Computed values

CsLuTe3O8 (R-3, No. 148); DFT-r2SCAN; minimum Te–O interatomic distance 1.85 Å; minimum Lu–O interatomic distance 2.21 Å; minimum Cs–O interatomic distance 3.11 Å
LaMg2Ge (P4/mmm); DFT-r2SCAN; minimum La–Ge interatomic distance 3.17 Å; distance between nearest magnesium atoms 3.17 Å
Y-Pd-Cu compound YPd6Cu5 (Cmmm, No. 65); DFT-r2SCAN; minimum Pd–Cu interatomic distance 2.56 Å; minimum Y–Pd interatomic distance 2.77 Å
TaSiSe (P4/nmm, No. 129); r2SCAN+rVV10; distance between nearest silicon atoms 2.41 Å; minimum Ta–Si interatomic distance 2.61 Å; minimum Ta–Se interatomic distance 2.72 Å
cupric fluoride (Pnma, No. 62); r2SCAN+U; minimum Cu–F interatomic distance 1.87 Å
C4H12Cl4N2Pt (Cmce, No. 64); r2SCAN+rVV10; minimum N–H interatomic distance 1.03 Å; minimum H–C interatomic distance 1.09 Å; minimum Pt–Cl interatomic distance 2.31 Å
Ca-Ag-Al compound Ca2AgAl7 (P4mm, No. 99); DFT-r2SCAN; minimum Ag–Al interatomic distance 2.55 Å; distance between nearest aluminum atoms 2.57 Å; minimum Ca–Al interatomic distance 3.23 Å; minimum Ca–Ag interatomic distance 3.24 Å
HgHfSe2 (R-3m); r2SCAN+rVV10; minimum Hf–Se interatomic distance 2.66 Å; minimum Hg–Se interatomic distance 3.61 Å
copper tin antimonide (CuSn2Sb3) (Cc, No. 9); r2SCAN+rVV10; minimum Cu–Sb interatomic distance 2.51 Å; minimum Sn–Sb interatomic distance 2.82 Å
Sb5O6(PO4) (P2_12_12_1, No. 19); DFT-r2SCAN; minimum P–O interatomic distance 1.53 Å; minimum Sb–O interatomic distance 1.94 Å
Y2NiAlSi (Imm2); DFT-r2SCAN; minimum Ni–Si interatomic distance 2.38 Å; minimum Ni–Al interatomic distance 2.55 Å; minimum Y–Ni interatomic distance 2.94 Å
Pt-Al-Sn compound Pt2AlSn (P2_1/m, No. 11); DFT-r2SCAN; minimum Pt–Al interatomic distance 2.55 Å; minimum Pt–Sn interatomic distance 2.76 Å
barium magnesium iridium germanide (Ba2MgIr4Ge4) (Cmcm, No. 63); DFT-r2SCAN; minimum Ir–Ge interatomic distance 2.38 Å; minimum Mg–Ir interatomic distance 2.80 Å; minimum Ba–Ge interatomic distance 3.42 Å
CaNiIrGe2 (I-4m2); DFT-r2SCAN; minimum Ir–Ge interatomic distance 2.41 Å; minimum Ni–Ge interatomic distance 2.41 Å; minimum Ca–Ge interatomic distance 3.15 Å
SrRuAsF (P4/nmm, No. 129); DFT-r2SCAN; minimum Ru–As interatomic distance 2.43 Å; minimum Sr–F interatomic distance 2.48 Å
HgVSbCl6 (P312, No. 149); r2SCAN+U+rVV10; minimum V–Cl interatomic distance 2.40 Å; minimum Sb–Cl interatomic distance 2.65 Å; minimum Hg–Cl interatomic distance 3.57 Å
MnAl2I8 (C2/m); r2SCAN+U+rVV10; minimum Al–I interatomic distance 2.50 Å; minimum Mn–I interatomic distance 2.90 Å
Ag4Zn2In (P1); DFT-r2SCAN; minimum Ag–Zn interatomic distance 2.74 Å; distance between nearest silver atoms 2.82 Å; minimum Ag–In interatomic distance 2.86 Å
copper zinc iron oxide (Cu3ZnFe4O12) (Im-3, No. 204); r2SCAN+U; minimum Cu–O interatomic distance 1.84 Å; minimum Fe–O interatomic distance 1.97 Å; minimum Zn–O interatomic distance 2.59 Å
Pb3Y2Sn3S12 (Pmc21); DFT-r2SCAN; minimum Sn–S interatomic distance 2.44 Å; minimum Y–S interatomic distance 2.78 Å; minimum Pb–S interatomic distance 2.89 Å
C15H14O2 (P-1, No. 2); r2SCAN+rVV10; minimum H–O interatomic distance 1.00 Å; minimum C–H interatomic distance 1.08 Å; minimum C–O interatomic distance 1.25 Å; distance between nearest carbon atoms 1.38 Å
K3ScSb2S6 (C2/m, No. 12); r2SCAN+rVV10; minimum Sc–S interatomic distance 2.63 Å; minimum Sb–S interatomic distance 2.76 Å; minimum K–S interatomic distance 3.11 Å
Nb-V-Ir compound Nb2VIr (P4_2/mmc, No. 131); DFT-r2SCAN; distance between nearest niobium atoms 2.50 Å; distance between nearest vanadium atoms 2.51 Å; minimum Nb–Ir interatomic distance 2.80 Å
sodium thallium plutonium bromide (Na2TlPuBr6) (R3, No. 146); r2SCAN+rVV10; minimum Pu–Br interatomic distance 2.88 Å; minimum Na–Br interatomic distance 2.89 Å; minimum Tl–Br interatomic distance 3.20 Å
LuRhIn (Pnma); DFT-r2SCAN; minimum Rh–In interatomic distance 2.70 Å; minimum Lu–Rh interatomic distance 2.88 Å
sodium calcium manganese chloride (Na2CaMnCl6) (R3, No. 146); r2SCAN+U+rVV10; minimum Mn–Cl interatomic distance 2.53 Å; minimum Ca–Cl interatomic distance 2.69 Å; minimum Na–Cl interatomic distance 2.70 Å
cesium sodium zirconium sulfide (CsNaZrS3) (Cmcm, No. 63); r2SCAN+rVV10; minimum Zr–S interatomic distance 2.34 Å; minimum Na–S interatomic distance 2.70 Å; minimum Cs–S interatomic distance 3.54 Å
La-Sn-Bi compound LaSn2Bi (P4/mmm, No. 123); r2SCAN+rVV10; minimum La–Bi interatomic distance 3.37 Å; distance between nearest tin atoms 3.37 Å
Y-Ru-Sn compound YRuSn (P4/nmm, No. 129); DFT-r2SCAN; minimum Ru–Sn interatomic distance 2.70 Å; minimum Y–Ru interatomic distance 2.96 Å
CsLuMnO3 (Cmcm); r2SCAN+U; minimum Mn–O interatomic distance 1.95 Å; minimum Lu–O interatomic distance 2.26 Å; minimum Cs–O interatomic distance 2.96 Å
scandium tin germanide (Sc5SnGe2) (I4/mcm, No. 140); DFT-r2SCAN; minimum Sc–Ge interatomic distance 2.73 Å; minimum Sc–Sn interatomic distance 3.09 Å
CsFeIrO6 (P312); r2SCAN+U; minimum Ir–O interatomic distance 1.87 Å; minimum Fe–O interatomic distance 1.99 Å; minimum Cs–O interatomic distance 3.06 Å